First-principles data

## NbSi$_{5}$C$_{6}$ in P3m1
PBEsol+DMFT results
largest long-lived d-shell local moment in the paramagnetic state: 0.169 μB
largest instantaneous d-shell moment m$_{inst}$: 1.634 μB
QP mass enhancement: 1.080